With r2SCAN+rVV10, we obtain for a bilayer of MoSSe (Se-Mo-S from the bottom) on MoSSe (S-Mo-Se from the bottom) in AbA AbA stacking (under a vertical pressure of 8 GPa, sites lettered from the bottom, anions in capitals) (remark: not checked against measurements) an energy (enthalpy) relative to AbA BcB stacking of 309.25 meV per unit cell and an interlayer spacing between the facing atomic planes of 3.303 Å.

Calculations on a ruthenium atom occupying a gallium lattice site in gallium(III) phosphide (net charge +1 e) with r2SCAN meta-GGA yield a displacement of Ru from the lattice site of 0.00 Å.

Calculations on a substitutional magnesium atom next to a substitutional tin atom in cubic diamond (carbon) (charge +2, spin 1, about C3v symmetry, nucleus: C with 4 C at 1.52 to 1.55 Å, 2.37 Å from the atom with the most spin, mean of 6 alike) with r2SCAN on HSE06 geometries (remark: probably depends on the cell's size; in a test radical the isotropic part was over 25% off the all-electron value) yield an isotropic ¹³C hyperfine coupling a of 4.90 MHz and an axial ¹³C hyperfine coupling b (A∥ = a + 2b) of 1.70 MHz.

Calculations on the fcc Ir Σ9 (221)[1$\bar{1}$0] symmetrical tilt grain boundary containing W (replacing Ir, 4.51 solute atoms per nm²) with PBEsol + Landauer transport (remark: the same calculation in r2SCAN missed its lab check on pure metals' clean boundaries; may not be converged) yield a specific resistance added to the clean boundary's of 0.244 fΩ m², a specific resistance of 0.854 fΩ m², a mean electron reflection probability of 62.8 % and a Landauer conductance per area of 0.7354 ×10¹⁵ S/m².

With DD-PBE0, we obtain for hydrogen interstitial (H_i) in amorphous In-W oxide with In:W = 5:1 (165-atom supercell, sample 3) (remark: a learned potential made the glass; the activation energy is too high, to judge by measurements on In-Ga-Zn oxides) a long-range migration barrier from the deepest site (charge +1) of 1.24 eV.

With optB88-vdW//rev-vdW-DF2, we obtain for CH$_{3}$CH$_{2}$OH(a) → CH$_{2}$CH$_{2}$OH(a) + H(a) on the Rh(111) surface with a preadsorbed fluorine density of 9.9 atoms/nm² (lateral cell area: 1.01 nm²) (remark: the same calculation in rev-vdW-DF2 missed its lab check on clean surfaces' barriers) an activation barrier from the adsorbed reactant of 0.96 eV, a reverse activation barrier from the separately adsorbed products of 0.32 eV and an energy of the transition state less that on the clean surface, both relative to the gas of -0.74 eV.

With DD-r2SCAN, we obtain for P on Si's site next to a vacancy of N in beta-Si3N4 [P63/m] (on the N site with 3 Si neighbours at a mean 1.74 Å, net spin 1 μB at charge +1 and 0 μB at charge 0) (remark: one charge is never the lowest (negative U); such values missed their lab check) an emission width at 0 K (electron capture at charge +1) of 0.61 eV and an emission width at 0 K (hole capture at charge 0) of 0.56 eV.

With r2SCAN on HSE06 geometries, we obtain for a boron atom occupying a silicon lattice site next to a fluorine atom occupying an oxygen lattice site in hafnon (hafnium orthosilicate) (charge +1, spin 1/2, about Cs symmetry, nucleus: O with 1 B at 1.43 Å and 2 Hf at 2.38 to 2.50 Å, with the most spin) (remark: in a test radical the isotropic part was over 25% off the all-electron value) an isotropic ¹⁷O hyperfine coupling a of -80.8 MHz and an axial ¹⁷O hyperfine coupling b (A∥ = a + 2b) of -98.9 MHz.

Calculations on the reaction Hf(cyclo[CCHCHCHCH])Cp(NH)* → Hf(cyclo[CCHCHCHCH])(Cp)* + NH* on Hf/N-terminated HfN(100) with r2SCAN+rVV10//rev-vdW-DF2 (remark: this method puts whole depositions too far uphill) yield a reaction energy (each species adsorbed separately) of 1.81 eV.

Calculations on the reaction O-Sn(OMe)3* + NH3 → O-Sn(NH2)(OMe)2* + MeOH (co-reactant's ligand exchange; following O-H* + Sn(OMe)4 → O-Sn(OMe)3* + MeOH; the grafted Sn is bonded to one O and one OH of the surface) on α-cristobalite SiO$_{2}$(101) with a single-silanol density of 4.9 nm⁻² (lateral cell size 1.63 nm²) with r2SCAN+rVV10 yield a Sn-N distance at the transition state (a bond that the reaction forms) of 2.09 Å, a H-O distance at the transition state (a bond that the reaction forms, shorter of two) of 1.03 Å, a H-O distance at the transition state (a bond that the reaction forms, longer of two) of 1.18 Å, a N-H distance at the transition state (a bond that the reaction breaks) of 1.31 Å, a O-H distance at the transition state (a bond that the reaction breaks) of 1.55 Å and a Sn-O distance at the transition state (a bond that the reaction breaks) of 2.31 Å.

Calculations on an indium atom occupying a hafnium lattice site next to interstitial hydrogen in monoclinic hafnia [P2$_{1}$/c] (spin magnetic moments of 1 and 0 μB in charge states -1 and -2, respectively, metastable in charge state -1) with r2SCAN meta-GGA (remark: one charge is never the lowest (negative U); the pair isn't bound at some charges; such barriers missed their lab check, and real ones can be far lower) yield a Marcus capture barrier (electron capture at charge -1) of 0.05 eV.

Calculations on an O atom (bonded to 2 In, 1 Ga and 1 Zn at 1.93 to 2.44 Å) in a-In–Ga–Zn–O with cation ratio In:Ga:Zn = 2:1:1 (sample 8, generated by quenching, no defect introduced) with HSE06 on r2SCAN geometries (remark: such values missed their lab check; a learned potential made the glass) yield a quadrupole coupling C_Q of ¹⁷O of -3.62 MHz.

With HSE06 ΔSCF on r2SCAN+rVV10 geometries, we obtain for a surface Al atom (bonded to F and 4 O, and to C of the adsorbate; 1.8 Å below the adsorbate-free surface's top heavy atom) beside intact adsorbed CF2 on amorphous Al2O3 with 7.2 F per nm² (coverage 0.90 per nm²) (remark: its lab check passed, but had no case like this; one small patch, and a learned potential made the glass; the surface is metastable, as it has a lower form; at best metastable, as a reacted form is lower) a core-level Al 2p3/2 binding-energy shift (relative to the substrate's own line) of 0.60 eV.

Calculations on a chromium atom occupying a hafnium lattice site in HZO [Pc] (net spin moment: 1 μB for charge +1, 2 μB for charge 0) with r2SCAN meta-GGA (remark: this method missed its lab check) yield a transition level above valence band (+1/0) of 0.74 eV and a transition level below conduction band (+1/0) of 3.73 eV.

Calculations on iodine interstitial migration in tantalum mononitride [P$\bar{6}$2m] (host N pushed off its site and replaced by I in the relaxed initial state) with r2SCAN meta-GGA (remark: not checked against measurements; the small cell strains the interstitial, raising its energy; the small cell strains the saddle, raising its energy; a lower path may have been missed) yield a migration barrier for diffusion along [001] (without zero-point energy) of 3.96 eV and a migration barrier for diffusion along [001] (with zero-point energy) of 3.94 eV.

With r2SCAN+rVV10 on rescaled r2SCAN geometries, we obtain for C trapped at a vacancy of Si in Pd2Si [P-62m] (the lowest of the inequivalent Si sites, C next to 6 Pd) (remark: not checked against measurements) a binding energy of interstitial C to the vacancy (positive if they attract, without zero-point energy) of 0.74 eV and a binding energy of interstitial C to the vacancy (positive if they attract, with zero-point energy from r2SCAN) of 0.77 eV.

With HSE06 ΔSCF on r2SCAN geometries, we obtain for the metal atom (of those within 4 Å) whose 1s level changes most at an O vacancy (charge +2) in a-In–Ga–Zn–O with cation ratio In:Ga:Zn = 3:2:1 (remark: not checked against measurements; a learned potential made the glass; without the cell's charged background, about 0.2 eV higher per unit of positive charge; some sites include a lasting rearrangement of the glass) a core-level Ga 2p binding-energy shift (relative to its element's mean in the defect-free film, mean over 9 sites where that is Ga) of 0.36 eV, a core-level Ga 2p binding-energy shift (relative to its element's mean in the defect-free film, lowest of 9 sites where that is Ga) of -0.71 eV and a core-level Ga 2p binding-energy shift (relative to its element's mean in the defect-free film, highest of 9 sites where that is Ga) of 0.94 eV.

Calculations on the aqueous cleavage of the Si-O bond of SiF3-OSn(OH)3 (a cluster model of a silicate of Sn) by H3PO4 (3 further explicit waters, etchant at 1 mol/L, associative path) with ωB97M-V/C-PCM//B3LYP-D4 (remark: this method missed its lab check; includes the metal's uptake of water; the metal may hold too few waters; forms with a further bridge, which can be much lower, were left out) yield a Gibbs energy of the third intermediate relative to the separated reactants (adduct, 25 °C) of -49.8 kJ/mol, a Gibbs energy of the fourth intermediate relative to the separated reactants (adduct, 25 °C) of -40.6 kJ/mol, a Gibbs energy of the fifth transition state relative to the separated reactants (Si-O breaks, 25 °C) of -1.7 kJ/mol and a Gibbs energy of the product complex relative to the separated reactants (25 °C) of -28.5 kJ/mol.

Calculations on a Zn atom (bonded to 4 O at 1.90 to 2.07 Å) in a-GaZnO (Ga:Zn = 1:2) (sample 5, generated by quenching, no defect introduced) with r2SCAN meta-GGA (remark: such values missed their lab check; a learned potential made the glass) yield a quadrupole coupling C_Q of ⁶⁷Zn of 24.3 MHz and a field-gradient asymmetry η of 0.88.

Calculations on the band of the symmetric Ru-F stretch of F bonded to three Ru (2 modes per cell) at the reacting site after the step WF5* → WF4* + F* (earlier: WF6 dissociates at its bond to F) on uncovered (0001) face of ruthenium (A$_{cell}$ = 1.0 nm²) with rev-vdW-DF2 (remark: such values missed their lab check in r2SCAN+rVV10; the product may have lower forms) yield a harmonic wavenumber (intensity-weighted mean) of 375 cm-1.

With r2SCAN meta-GGA, we obtain for Zn at the Σ3 (112)[1-10] symmetric tilt grain boundary in bcc W (substituting on the most compressed W site, one solute atom per 0.74 nm²) (remark: this method missed its lab check) a segregation energy from a substitutional site in bulk W (negative if bound) of 0.09 eV.

Calculations on an O atom (bonded to 4 Zn; 3.12 Å from the defect) at interstitial H (charge -1; as a hydroxyl; nearest metals Zn at 2.5 Å, Zn at 2.6 Å, Zn at 2.7 Å, Zn at 2.8 Å and Zn at 2.9 Å) in amorphous Ga-Zn oxide (Ga:Zn = 1:5) with LAK on r2SCAN geometries (remark: such values missed their lab check; a learned potential made the glass; metals trap two of the electrons, and in HSE06 such forms are almost never as stable as charge +1; includes a lasting rearrangement of the glass) yield a quadrupole coupling C_Q of ¹⁷O of 2.00 MHz.

Calculations on a shorted capacitor of polar (Pca21) Hf0.5Zr0.5O2 (001) on Ti-ended TiN(111) and under Nb-ended NbN(111) (8 cation planes thick, ordered alloy, rock-salt TiN and rock-salt NbN strained to fit the film, abrupt single-domain model, polarization counted from cubic fluorite, polarized toward the top interface, planes counted from the interface that the polarization points away from) with r2SCAN+rVV10 (remark: not checked against measurements; an electrode reconstructed) yield a density of states at the Fermi level in cation plane 7 of 0.044 per eV per cation and a density of states at the Fermi level in cation plane 8 of 0.16 per eV per cation.

With harmonic transition-state theory on r2SCAN+rVV10//rev-vdW-DF2, we obtain for the reaction Sc(acac)3* → Sc(CH3C(O)CHC(CH2)O)(acac)2* + H* on Al/Sc-terminated Al3Sc(111) precovered with 10.3 Sc per nm² (2.03 nm² cell, acac: acetylacetonate) (remark: the same calculation in rev-vdW-DF2 missed its lab check on clean surfaces' barriers; the surface itself rearranges; may be too fast, as any rise to the separated fragments isn't counted) a log10 of the reaction probability per collision from the gas (300 °C) of 0.0.

Calculations on the recoil ejection of MgF from the surface of MgO(100) with each replaced O exchanged for 2 F, 11.4 per nm², starting from the bare surface (MgF kicked as a unit along the outward surface normal, shared ligands included, bound by 4 Mg-F and 1 F-Mg bonds, Mg 0.45 Å below the topmost atom, 1.41 nm² supercell, T = 0 K) with r2SCAN+rVV10 on r2SCAN geometries (remark: not checked against measurements) yield a frozen-atom removal energy (to take neutral MgF far away with every atom frozen) of 10.87 eV.

With rev-vdW-DF2 on r2SCAN+rVV10 geometries, we obtain for the reaction Al-N + H2S → Al-SH + H-N of one molecule with one Al-N bond in AlN (amorphous) (lowest value found among bonds of this type) (remark: barely checked against measurements; a learned potential made the glass; probably about 0.2 eV too low, to judge by coupled cluster on molecules; the search is unsure in glasses with a metal; the molecule may have easier ways to react; the attacked bond doesn't fully break) a transition-state energy (relative to the free gas and the empty glass) of 1.84 eV.

With HSE06 hybrid DFT, we obtain for Ge on Zr's site next to interstitial O in monoclinic ZrO2 [P21/c] (charge +1, spin 1/2, about C1 symmetry, nucleus: O with 1 Ge at 1.86 Å and 2 Zr at 2.08 to 2.19 Å, 3.33 Å from the atom with the most spin) a principal ¹⁷O hyperfine value (smallest in size) of -2.35 MHz, a principal ¹⁷O hyperfine value (middle in size) of -2.61 MHz, a principal ¹⁷O hyperfine value (largest in size) of -23.6 MHz and a core-polarization part of the isotropic ¹⁷O hyperfine coupling of 5.58 MHz.

With GGA-PBEsol, we obtain for the band of the rock of CH3 bonded to Si (mixed with the antisymmetric Si-C stretch of CH3 bonded to Si; the 2nd highest in wavenumber of 3 such; 2 modes per cell) at the reacting site after the step O-H* + SiMe3(NMe2) → O-SiMe3* + HNMe2 on Si(100)-(2×1) surface made up of H–Si–Si–OH dimers with all OH groups on one side of the row (A$_{cell}$ = 1.2 nm²) (remark: not checked against measurements; the product may have lower forms) an infrared intensity (per cell, field normal to the surface) of 0.7 km/mol.

With GGA-PBEsol, we obtain for PtAl2 [Fm-3m] (fluorite-type structure, under a constant hydrostatic pressure of 4 GPa, in shear on (001) along [110], other stresses relaxed, stress and strain counted from the hydrostatic state) (remark: past the first instability in r2SCAN) a true shear stress (at 28% shear strain) of 7.13 GPa and a true shear stress (at 29.8% shear strain) of 6.85 GPa.

With HISS, we obtain for a regular Ga atom (as a self-trapping site) near the interface of amorphous SiO2 on amorphous InGaZnO4 (a-InGaZnO$_{4}$ side, 5.4 Å from interface 1, site with 4 O nearest neighbors) (remark: one site in one model; shallow levels aren't counted) a stable charge across the gap of amorphous InGaZnO4 of 0.00 e.

With ωB97X-D3(BJ), we obtain for gaseous CrO2(OiPr)2⁺ (doublet, cation of: diisopropoxodioxochromium) (remark: the ion is at best metastable) a lowest Hirshfeld spin population on one isopropoxo ligand of 0.00 and a highest Hirshfeld spin population on one isopropoxo ligand of 0.96.

Calculations on the reaction Zr(CH3O)* → Zr* + CH3O* on Al-terminated D023-ZrAl3(110) with harmonic transition-state theory on RPBE//rev-vdW-DF2 yield a log10 of the forward rate constant in s⁻¹ (200 °C) of -5.3, a log10 of the forward rate constant in s⁻¹ (300 °C) of -2.3, a log10 of the forward rate constant in s⁻¹ (400 °C) of -0.2 and a log10 of the backward rate constant in s⁻¹ (300 °C, per site at unit coverages) of 5.3.